Computed values

crystal; symmetry; case; method; remark; substitution energy E_sub [eV]
HfMoN; P4/nmm, tetragonal; substitutional C on the N site, on 1 of 8 sublattice sites; BEEF-vdW; doubtful: it includes the strain energy of another functional's geometry; 1.6
RuO2; P42/mnm; Ag substituting for Ru, 1 in 8; r²SCAN+rVV10; -; 3.0
MgZn3Se4; P-43m; P substituting for Se, 1 in 16; LDA; doubtful: it includes the strain energy of another functional's geometry; 2.1
NbSe2IBr; P-1; Cl substituting for I, 1 in 6; r²SCAN+D3(BJ)-ATM; -; -0.7
NiAs-type SnCu; P6_3/mmc, hexagonal; substitutional Re on the Sn site, on 1 of 16 sublattice sites; PET-OMat-S (machine-learned potential); -; 3.4
tantalum phosphide (TaP); I4_1md, tetragonal; substitutional Hf on the Ta site, on 1 of 18 sublattice sites; BLYP; doubtful: it includes the strain energy of another functional's geometry; -0.5
Ac3O4I; P4/mmm; Se substituting for I, 1 in 4; r2SCAN; -; 2.2
Pt; Fm-3m; Fe substituting for Pt, 1 in 27; PBEsol; doubtful; -0.9
Zr3Mo3N4; R32, rhombohedral; substitutional W on the Zr site, on 1 of 12 sublattice sites; MACE-MPA-0 (machine-learned potential); -; 2.0
Sr4SbP2; I-42d; As substituting for Sb, 1 in 4; r²SCAN+rVV10; -; -0.4
Ti5Rh3; P6_3/mcm, hexagonal; substitutional Zr on the Ti site (8-fold site), on 1 of 20 sublattice sites; SCAN; doubtful: it includes the strain energy of another functional's geometry; 0.6
Sr3Cd2P4; C2/m, monoclinic; substitutional Si on the P site (8-fold site), on 1 of 16 sublattice sites; r²SCAN+D3(BJ)-ATM; doubtful: it includes the strain energy of another functional's geometry; 1.5
La2Ni3CuAs4; P-4m2, tetragonal; substitutional Au on the Cu site, on 1 of 4 sublattice sites; MACE-MPA-0 (machine-learned potential); -; 0.3
Ag5PO4Te; P4/nmm; Sb substituting for Te, 1 in 4; PET-OMAD-S (machine-learned potential); -; 0.3
VCuAl; P4/nmm, tetragonal; substitutional Ta on the vanadium site, on 1 of 8 sublattice sites; PBEsol; -; 0.6
ZnMn3O7; R-3, rhombohedral; substitutional Li on the Zn site, on 1 of 4 sublattice sites; r²SCAN+rVV10; "not the ground state; doubtful: it includes the strain energy of another functional's geometry"; 0.6
L21 MnRu2Ga; -; substitutional In on the Ga site, on 1 of 8 sublattice sites; PBEsol; not the ground state; 1.5
Fe2CoSn3; Cmmm, orthorhombic; substitutional Ga on the Co site, on 1 of 6 sublattice sites; PBEsol; -; 0.9
Ti3Mn2; P4/mmm, tetragonal; substitutional Cd on the Mn site (site 1 of 2), on 1 of 16 sublattice sites; r2SCAN; doubtful: the cells may be in different spin or electronic states, so their differences needn't come from the stated change; 0.5
A15 Ta3Au; -; substitutional Zn on the Au site, on 1 of 8 sublattice sites; vdW-DF3-opt2; doubtful: it includes the strain energy of another functional's geometry; 0.2
Ag5Cu3; P4mm, tetragonal; substitutional Cd on the Cu site (site 1 of 3), on 1 of 12 sublattice sites; HSE06; doubtful: it includes the strain energy of another functional's geometry; -0.2
Ag3PSe4; Pmn2_1, orthorhombic; substitutional Bi on the Se site (site 1 of 3), on 1 of 16 sublattice sites; r2SCAN; doubtful; 1.3
Ba2CaTaO6; C2/m, monoclinic; substitutional Na on the Ca site, on 1 of 4 sublattice sites; r2SCAN; -; 5.3
Mo4Co4GeSi3; C2, monoclinic; substitutional As on the Si site (site 1 of 2), on 1 of 9 sublattice sites; r²SCAN+SOC; doubtful: it includes the strain energy of another functional's geometry; 2.2
YB4; P4/mbm; V substituting for Y, 1 in 8; r2SCAN; doubtful: it includes the strain energy of another functional's geometry; 4.5
BeZn4Te5; R3m, rhombohedral; substitutional Li on the Zn site (site 3 of 4), on 1 of 16 sublattice sites; HSE06; doubtful: it includes the strain energy of another functional's geometry; 0.4
LaScBi2O6; R3, rhombohedral; substitutional Si on the Bi site (site 2 of 2), on 1 of 6 sublattice sites; PBEsol; doubtful: the cells may differ in a second way, such as a distortion that only some of them made, so their differences needn't come from the stated change; -3.4
MgSc6Ir5; C2/m; Mn substituting for Ir (site 1 of 3), 1 in 10; MACE-MPA-0 (machine-learned potential); -; 2.0
BaMnAl3; Pm-3m, cubic; substitutional La on the Ba site, on 1 of 8 sublattice sites; PBEsol; -; -0.7
potassium hexachloroniobate(IV) (K2NbCl6); P4/mnc, tetragonal; substitutional I on the Cl site (1-fold site), on 1 of 24 sublattice sites; PBEsol; -; 1.0
Y3Ni2AuIn3; P31m, trigonal; substitutional Sc on the Y site, on 1 of 9 sublattice sites; SOGGA; -; 0.3
Na2LiAu3; P6_3/mmc, hexagonal; substitutional K on the Na site, on 1 of 12 sublattice sites; HSE06; -; 0.6